clean (111)-oriented Cu2O surface, Cl atom (in CH3AlCl; bonded to Al, and to Cu of the surface) of reacted AlMe2Cl (split into CH3AlCl (on Cu and O) and CH3O (with O from the slab, with no bond to the surface)), surface coverage 0.81 nm⁻²
functional: PBEsol ΔSCF on r2SCAN+rVV10 geometries
remark: not checked against measurements; another termination may be more stable; the surface is metastable, as it has a lower form; other products may be lower
Cl 2p3/2 BE shift from gas-phase Al(CH3)2Cl Cl bonded to Al: -0.54 eV

dissociation of adsorbed CH2CHN(CH2)CH2 into adsorbed CH2CHNCH2 and CH2 on the Al-terminated Ni2Al3(10-11) surface
functional: harmonic transition-state theory on optB88-vdW//rev-vdW-DF2
remark: the same calculation in rev-vdW-DF2 missed its lab check on barriers
base-10 logarithm of the forward reaction rate constant in s⁻¹ at 200 °C: -1.5
base-10 logarithm of the forward reaction rate constant in s⁻¹ at 300 °C: 1.2
base-10 logarithm of the forward reaction rate constant in s⁻¹ at 400 °C: 3.1
log₁₀(k_−1/s⁻¹), reverse step, per site with θ = 1 for each reacting adsorbate, T = 300 °C: -8.9

otherwise clean GaAs(110), reaction CH3* + H* → CH4(g) (recombinative desorption) at two top atoms that face each other across a trough (Ga-CH3 and As-H), 1.35 nm² cell
functional: HSE06-D3(BJ)//r2SCAN+rVV10
remark: not checked against measurements
ΔE to the non-interacting products (reaction energy): -0.53 eV
energy of reaction to the adsorbed products (desorption not included): -0.76 eV
product desorption energy: 0.23 eV

the reaction Cu(CH3N(CH3)CH2C(CH3)O)(dmap)* → Cu(dmap)* + CH3N(CH3)CH2C(CH3)O* on Al/Cu-terminated η2-CuAl(001) (axes b < c < a), dmap: 1-dimethylamino-2-propoxide
functional: harmonic transition-state theory on RPBE//rev-vdW-DF2
remark: the saddle has no imaginary mode on a rigid slab
base-10 logarithm of the forward reaction rate constant in s⁻¹ at 200 °C: 5.2
base-10 logarithm of the forward reaction rate constant in s⁻¹ at 300 °C: 6.6
base-10 logarithm of the forward reaction rate constant in s⁻¹ at 400 °C: 7.5
log₁₀(k_−1/s⁻¹), reverse step, per site with θ = 1 for each reacting adsorbate, T = 300 °C: -6.8

amorphous ternary oxide containing gallium and zinc in a mole ratio of 2 to 1, O atom (bonded to 2 Ga and 1 Zn at 1.81 to 1.98 Å), sample 7, generated by quenching, no defect introduced
functional: HSE06 on r2SCAN geometries
remark: such values missed their lab check; a learned potential made the glass
NQCC C_Q for ¹⁷O: 5.61 MHz

mono-Br-terminated Si(100)-(2×1) (one Br bonded to each dimer atom), etch step (*Si)2(*SiBr)SiBr + H(g) → (*Si)(*SiBr)SiHBr + *Si• (H• breaking the Si-Si back bond), surface area of 1.18 nm² per cell
functional: transition-state theory on r2SCAN+rVV10
remark: this method missed its lab check on barriers; semilocal DFT tends to lower or remove radicals' barriers; the saddle may be that of another motion
log10 of the reaction rate per free site (s⁻¹) from the gas at 1 Torr and 250 °C: 5.6
log10 of the reaction rate per free site (s⁻¹) from the gas at 1 Torr and 600 °C: 5.5

near-interface Si vacancy in HfSiO4/Si(001), Si side of interface 1 (upper Si(001) face adjoining HfSiO4), depth 8.6 Å, site with 4 Si neighbors
functional: DFT (r2SCAN)
remark: one site in one model; shallow levels aren't counted; the defect moves or rebonds away from this site
thermodynamically stable charge state with the Fermi level at the Si valence band maximum: 1 e
q at E_F = E_CBM of Si: -1 e

amorphous InGaZnO_x (In/Ga/Zn molar ratio 1/3/2), O atom (bonded to 1 In, 1 Ga and 1 Zn; 2.68 Å from the defect) at an O vacancy (charge +2; the missing O was bonded to 2 In, 1 Ga and 1 Zn; nearest metals Zn at 2.2 Å, In at 2.3 Å, In at 2.3 Å, Ga at 2.9 Å and Ga at 3.2 Å)
functional: LAK on r2SCAN geometries
remark: such values missed their lab check; a learned potential made the glass
NQCC C_Q for ¹⁷O: 4.60 MHz

diamond-cubic germanium in Fd-3m, substitutional bismuth complexed with substitutional sulfur, at the measured lattice, charge +1, atom: Bi with 3 Ge at 2.69 Å and 1 S at 3.22 Å, part of the defect
functional: PBEsol ΔSCF on r2SCAN geometries
remark: such values missed their lab check, which had only other elements; one k-point can split like atoms by about 0.3 eV; the frozen core may make Bi's shifts too large
Bi 4f core-level shift with respect to Bi_Ge in the +1 charge state: -0.54 eV

SiH3CH3* → SiH2CH3* + H* on Co/Si-terminated CoSi(100) with 3.4 preadsorbed CH2CHCH2 per nm², in-plane cell area 1.17 nm²
functional: RPBE//rev-vdW-DF2
remark: the layer rearranges into a higher form than its reference, and a lower one may exist; the barrier may be too high, as the path starts above the reactants' lowest state; the reactant is unbound in this method, so this means little
E_a from the adsorbed reactant: 0.24 eV

solid Hf(C9H19O4Si2)2(OSiMe3)2 (C9H19O4Si2 has SMILES C[Si](C)(C)OC(=O)C=C([O-])O[Si](C)(C)C), molecular crystal, space group C2/c, 2 formula units per primitive cell, hypothetical packing copied from the Zr analogue
functional: rev-vdW-DF2
remark: this method missed its lab check on differences between like compounds; probably too high, as the crystal has no thermal expansion or disorder
molar sublimation entropy Δ_subS_m(298 K, 1 bar): 337 J/(mol K)

ordered Mg0.125Zn0.875Se in F-43m, niobium-for-magnesium substitution, atomically ordered alloy
functional: hybrid DFT (HSE06)
emission linewidth at 300 K for electron capture by the +2 charge state: 0.31 eV

protolytic elimination of CH4 from Al(CH3)ClI + HI to form AlClI2 in the gas phase
functional: PW6B95-D3(BJ)//ωB97X-D3(BJ)
remark: the same calculation in ωB97M-V missed its lab check on activation energies
activation enthalpy ΔH‡ at 298 K for the singlet pathway from isolated reactants: 15.9 kJ mol⁻¹

RuCp2 on bare GaSb(110), adsorbed as the whole molecule, 0.63 per square nanometre
functional: RPBE-D3//r2SCAN+rVV10
remark: the same calculation in r2SCAN+rVV10 missed its lab check
ΔE_ads (negative means binding): -0.51 eV

Cp(ads) → cyclo[CCHCHCHCH](ads) + H(ads) on RuAl(110) (Al/Ru termination)
functional: rev-vdW-DF2
remark: this method missed its lab check
E_a from the adsorbed reactant: 0.57 eV

Ga2O3 in the amorphous phase, O atom (bonded to 3 Ga; 2.73 Å from the defect) at an O vacancy with one H 2.4 Å away (charge -1; as H on metal; the missing O was bonded to 4 Ga; the metals nearest to the vacant site are Ga at 1.2 Å, Ga at 1.5 Å, Ga at 3.2 Å, Ga at 3.4 Å and Ga at 3.4 Å)
functional: DFT (r2SCAN)
remark: such values missed their lab check; a learned potential made the glass; metals trap two of the electrons
NQCC C_Q for ¹⁷O: 6.89 MHz
asymmetry parameter η of the electric field gradient tensor: 0.45